When ordered Cd₀.₅Zn₀.₅Te (No. 122) is calculated with DFT (r2SCAN), the ε∞ (r2SCAN) is 7.71.
We ran r2SCAN+rVV10 on Tl₃AsSe₃ (No. 160) and found that its formation energy per atom is -0.37 eV atom⁻¹.
When CuAl2AsSe2 (I-4m2) is calculated with Boltzmann equation in r2SCAN, the relative coherence contribution to the lattice thermal conductivity at 300 K (BTE, r2SCAN) is 1.05 %, the ratio of κL in the most conductive direction to that in the least conductive at 300 K (Boltzmann transport, r²SCAN) is 2.10, the lowest directional κL at 300 K (r2SCAN, phonon BTE) is 4.75 W/(m·K), the average phonon broadening relative to mode frequency at 300 K from the BTE with the r2SCAN functional is 1.37 % and the orientationally averaged κ_lat at 300 K from r2SCAN is 8.24 W/(m·K).
When ordered InSb₀.₅As₀.₅ (No. 122) is calculated with Boltzmann equation in r2SCAN+rVV10, the mean relative phonon linewidth at 300 K (dispersion-corrected r2SCAN) is 1.2 %.
When IrTl₃Cl₆ (No. 14) is calculated with r2SCAN+rVV10, the crystallographic density Dx is 6.18 g/cm3, the E_compound − E_competing phases is 33 meV/atom and the cohesive energy (E_coh) is 3.29 eV atom⁻¹.
We ran HSE06+D3 on SnSrO₂ (No. 59) and found that its ω_max(Γ) in HSE06 without LO-TO splitting is 713 1/cm, its HSE06 differential Raman cross section per unit volume of the most intense peak above 50 cm⁻¹ is 855.4 10⁻⁹ per cm and steradian, its fraction of the total integrated Raman intensity in the strongest peak (HSE06) is 35 %, its HSE06 differential Raman cross section per unit volume summed over all non-LO lines above 50 cm⁻¹ is 2475.6 10⁻⁹ per cm and steradian and its HSE06 Raman shift of the most intense line is 67 1/cm.
When Ti₇Fe₉O₂₄ (No. 1) is calculated with HSE06, on the structure from r2SCAN+U+rVV10, of the electrons alone, at long wavelengths, the Δn is 0.254 and the refractive index n is 2.414.
When Ca₂K₂Si₂O₇ (No. 194) is calculated with DFT (r2SCAN), the calculated VBM–CBM gap is 3.33 eV.
We ran DFT (r2SCAN) on InFe₃Ge₂ (No. 191) and found that its largest atom-resolved magnetic moment is 2.34 μB, its magnetisation μ0M is 0.00 T, its magnitude of the spin polarisation P at the Fermi energy is 0.00 % and its FM stabilisation energy against the most favourable competing order is -42 meV per magnetic atom.
We ran r2SCAN+rVV10 on the SnGa₂MgN₄(1 0 0) surface (No. 31) and found that its surface energy σ is 2.00 J/m2.
We ran DFT (r2SCAN) on Sn₂Cu₂Th (No. 129) and found that its Ep,mid/Ep,max of the three principal plasma energies is 1, its solar-weighted absorptance of a planar surface is 41 %, its daylight transmittance at a film thickness of 10 nm is 20 %, its −ε1/ε2 at 633 nm is 0.00, its R(633 nm) is 56 % and its reflectance difference between polarizations at 633 nm is 4 points.
We ran hybrid DFT (HSE06) on Au₃AsTe₄ (No. 31) and found that its calculated direct gap Eg^dir is 0.29 eV.
When ReCs₅O₆ (No. 12) is calculated with rev-vdW-DF2, the average volume per atom is 21.6 A^3/atom.
We ran r2SCAN+rVV10 on SnMnNa₂S₄ (No. 5) and found that its frequency of the lowest-lying optical mode is 82 1/cm.
We ran hybrid DFT (HSE06) on β-Ge₃N₄ (No. 176) (wavelength: 589) and found that its HSE06 refractive index at 589 nm is 2.09 and its Δn at 589 nm (HSE06 bands) is 0.029.
We ran full matrix elements in PBEsol, on HSE06's bands on osarsite (OsAsS) (P21/c) and found that its μp (full-matrix-element calculation) is 38 cm² V⁻¹ s⁻¹.
When MoNbZr (No. 129) is calculated with r2SCAN+rVV10, the crystallographic density Dx is 8.34 g/cm3, the E_compound − E_competing phases is 71 meV/atom, the cohesive energy (E_coh) is 6.27 eV atom⁻¹ and the DOS(EF) is 1.12 per eV per atom.
We ran DFT (r2SCAN) on the Co₂Sc₃Si₃(0 1 0) surface (No. 63) and found that its work function φ is 3.31 eV.
We ran DFT (r2SCAN) on argyrodite Cu₈SiS₆ and found that its crystallographic density Dx is 5.24 g/cm3, its E_compound − E_competing phases is 48 meV/atom and its cohesive energy (E_coh) is 3.90 eV atom⁻¹. Experimentally, Cu8SiS6 (Pmn21) has a density of 5.2 g/cm³ (theoretical density from X-ray cell).
When the Cs₂TeO₄(2 1 0) surface (No. 62) is calculated with r2SCAN+rVV10, the surface energy σ is 0.35 J/m2.
When tetragonal HfO₂ is calculated with an optimally tuned hybrid (PBE-based, with a spin-orbit correction), the calculated optimally tuned hybrid-functional separation between the lowest direct gap and the fundamental gap is 0.07 eV.
We ran HSE06, of the electrons alone, at long wavelengths on ZnAlSbTe (R3m) and found that its refractive index n is 2.947 and its Δn is 0.022.
When Ba2Ge3 (Cmcm) is calculated with DFT (r2SCAN), the √⟨v_F²⟩ is 4.44 10⁵ m/s, the Drude plasma frequency for E ∥ a is 2.41 eV, the plasma frequency ωp along b is 1.23 eV and the plasma frequency ωp along c is 4.76 eV.
We ran Boltzmann equation in r2SCAN+rVV10 on MgHgTe2 (I-42d) (temperature: 300) and found that its isotropic average of the lattice thermal conductivity tensor at 300 K (Boltzmann transport, r2SCAN meta-GGA) is 0.70 W/(m·K), its lowest directional κL at 300 K (r2SCAN, phonon BTE) is 0.68 W/(m·K), its ratio of κL in the most conductive direction to that in the least conductive at 300 K (Boltzmann transport, r²SCAN) is 1.08, its average phonon broadening relative to mode frequency at 300 K from the BTE with the r2SCAN functional is 5.00 % and its relative coherence contribution to the lattice thermal conductivity at 300 K (BTE, r2SCAN) is 12.00 %.